Simulation summary

formula  symmetry  system  functional  remark  result
exchange reaction InCl₃(g) + BBr₃(g) → InBrCl₂(g) + BBr₂Cl(g)  -  -  transition-state theory with Eckart tunneling on PBE0-D3(BJ)//ωB97X-D3(BJ)  not checked against measurements; overstated, as the saddle lies below the reactants  log10 of the rate constant in cm³ molecule⁻¹ s⁻¹ (100 °C, high-pressure limit) -11.8; log10 of the rate constant in cm³ molecule⁻¹ s⁻¹ (200 °C, high-pressure limit) -12.4; log10 of the rate constant in cm³ molecule⁻¹ s⁻¹ (300 °C, high-pressure limit) -12.8; log10 of the rate constant in cm³ molecule⁻¹ s⁻¹ (400 °C, high-pressure limit) -13.1
amorphous In-Zn oxide (In:Zn = 1:1)  -  O atom (bonded to 2 In and 2 Zn; 2.81 Å from the defect) at an O vacancy (charge +2; the missing O was bonded to 2 In and 2 Zn; nearest metals In at 2.4 Å, In at 2.7 Å, Zn at 2.7 Å, Zn at 2.7 Å and Zn at 2.7 Å)  LAK on r²SCAN geometries  such values missed their lab check; a learned potential made the glass  quadrupole coupling C_Q of ¹⁷O -2.22 MHz
C substituting for O together with added F near the amorphous SiO₂/amorphous InGaZnO₄ interface (structural model 2)  -  3.7 Å into the a-InGaZnO₄ from interface 1  HSE06 hybrid DFT  one site in one model  net spin moment (charge state +4) 1 μB; largest Hirshfeld spin of one atom, on C (charge state +4) 0.39 μB
clean Ir(111)  -  C atom (bonded to H and 2 C) of intact adsorbed Ir(acac)3, at a coverage of 0.63/nm²  r²SCAN ΔSCF on r²SCAN+rVV10 geometries  not checked against measurements; a charge-transfer final state, so the main line may lie higher  core-level C 1s binding-energy shift (relative to C bonded to H and 2 C in gaseous Ir(acac)3, after adding the adsorbate-free surface's work function) 0.68 eV; final-state (screening) part of the C 1s shift (relative to C bonded to H and 2 C in gaseous Ir(acac)3, after adding the adsorbate-free surface's work function) -1.34 eV
Ga at the Σ17 (410)[001] symmetric tilt grain boundary in fcc Cu  -  one solute atom per 0.79 nm²  r2SCAN meta-GGA  this method missed its lab check  segregation energy from a substitutional site in bulk Cu (negative if bound) (most stable site) -0.17 eV
monoclinic ZrO₂  -  Sc–Nb defect pair (Sc_{Zr}–Nb_{Zr}), charge -1, spin 1/2, about C1 symmetry, nucleus: Sc with 7 O at 2.07 to 2.32 Å, part of the defect, 3.87 Å from the atom with the most spin  DD-PBE0 on HSE06 geometries  -  net spin on the atom (in its Voronoi cell) 0.004 electrons
ZnF2(110)  -  ligand transfer F* + AlCl(CH3)2 → CH3* + AlFCl(CH3), which hands CH3 to a top Zn atom (originally bonded to 5 F; already with 1 CH3 in place of as many F), 1.65 nm² cell  HSE06-D3(BJ)//r²SCAN+rVV10  r2SCAN+rVV10 missed its lab check on barriers; a higher saddle may lie on the way; a lower path may exist; other bonds change too; the barrier may be largely the molecule's release from another site; the ligand ends on another atom  overall barrier (largest rise from any state to a later one, desorption included) 2.38 eV
reaction NiCp2* → Ni(Cp)* + (Cp)* on Ni/Si-terminated NiSi(111) precovered with 2.6 H per nm²  -  lateral cell area: 1.54 nm²  harmonic transition-state theory on r²SCAN+rVV10//rev-vdW-DF2  the same calculation in rev-vdW-DF2 missed its lab check on clean surfaces' barriers; DFT didn't follow the whole path; may be too fast, as any rise to the separated fragments isn't counted  log10 of the forward rate constant in s⁻¹ (200 °C) -1.3; log10 of the forward rate constant in s⁻¹ (300 °C) 1.3; log10 of the forward rate constant in s⁻¹ (400 °C) 3.2
F on O's site in amorphous In-Ga-Zn oxide (In:Ga:Zn = 1:1:4)  -  at an O site originally bonded to Zn at 1.91 Å, Zn at 1.95 Å, Zn at 1.96 Å, In at 2.18 Å  DD-PBE0  a learned potential made the glass; not checked against measurements; one site in one model  Fermi level, counted upwards from the conduction band minimum, at which the ion takes two electrons and parts into a neutral O vacancy and a distant ion (charge +1) 0.32 eV
Mo₃Si  Pm-3n, cubic  Cr₃Si prototype, [100] tensile loading, all other stresses zero  r2SCAN meta-GGA  past the first instability in r2SCAN  true tensile stress (at 20% tensile strain) 38.2 GPa; true tensile stress (at 22.5% tensile strain) 39.0 GPa; true tensile stress (at 25% tensile strain) 39.6 GPa; true tensile stress (at 27.5% tensile strain) 39.8 GPa; true tensile stress (at 30% tensile strain) 39.9 GPa; true tensile stress (at 32.5% tensile strain) 39.9 GPa
Al(N(CH3)2)3 adsorbed on Al/Ni-terminated NiAl(110) precovered with 12.2 Al per nm²  -  lateral cell area: 1.64 nm²  rev-vdW-DF2  this method missed its lab check on clean surfaces  adsorption energy (negative if bound) -2.41 eV; change in adsorption energy from the clean surface (positive if weaker) 0.15 eV
H_i defect in amorphous In-Ga-Zn oxide, cation ratio In:Ga:Zn = 2:1:3  -  162-atom model no. 1, E_F = E_CBM, chemical potential from ½H₂  HSE06 hybrid DFT  a learned potential made the glass; the activation energy is too high, to judge by measurements  lowest formation energy plus long-range migration barrier (charge +1) -0.05 eV